DFT results

Calculations on an O vacancy near the interface of amorphous HfO2 on amorphous Al2O3 (0.5 Å into the amorphous HfO2 from interface 2, at a site bonded to 1 Al + 3 Hf) with HISS (remark: one site in one model; a metastable level in HSE06; the same calculation in HSE06 missed its lab check) yield a (+1/0) charge transition level above the VBM of amorphous HfO2 of 4.04 eV and a (0/-1) charge transition level above the VBM of amorphous HfO2 of 5.55 eV.
With TASK, we obtain for interstitial H near the interface of amorphous HfO2 on amorphous SiO2 (5.5 Å into the amorphous HfO2 from interface 2, bonded to 1 O at charge +2, bonded to 3 Hf at charge -1) (remark: one site in one model; a metastable level in HSE06; the glass itself may hold the carrier; the H stays a proton, with its electrons on the stack's own atoms; the same calculation in HSE06 missed its lab check) a (+1/0) charge transition level above the VBM of amorphous HfO2 of 5.00 eV.
Calculations on interstitial oxygen near the interface between amorphous HfO2 and the underlying amorphous In3GaZn2O8 (5.8 Å into the amorphous In3GaZn2O8 from interface 2, bonded to 1 O at charge +2, bonded to 1 Ga + 2 In + 1 Zn at charge -2) with DFT-HSE06 (remark: one site in one model; a metastable level; the glass itself may hold the carrier; the defect moves or rebonds away from this site; not converged with the cell's size; this method missed its lab check) yield a (-1/-2) charge transition level above the VBM of amorphous HfO2 of 1.56 eV and a depth of the (-1/-2) defect level below the conduction band edge of amorphous HfO2 of 4.00 eV.
With DFT-HSE06, we obtain for a near-interfacial V_Si center in a HfO2-on-Si(001) stack (1.7 Å into the silicon beneath its HfO2-covered top (001) surface (interface 1), position bonded to 4 Si) (remark: one site in one model; includes a wider rearrangement of the stack; not converged with the cell's size; this method missed its lab check) a (+1/-1) charge transition level above the VBM of amorphous HfO2 of 3.18 eV and a depth of the (+1/-1) defect level below the conduction band edge of amorphous HfO2 of 2.37 eV.
With DFT-HSE06, we obtain for an O vacancy near the interface of amorphous HfO2 on amorphous InGaZnO4 (4.0 Å into the amorphous InGaZnO4 from interface 1, at a site bonded to 3 Ga) (remark: one site in one model; one charge is only metastable; the glass itself may hold the carrier; includes a wider rearrangement of the stack; not converged with the cell's size; a lower structure may be missing; this method missed its lab check) a (+2/0) charge transition level above the VBM of amorphous HfO2 of 2.55 eV and a depth of the (+2/0) defect level below the conduction band edge of amorphous HfO2 of 3.00 eV.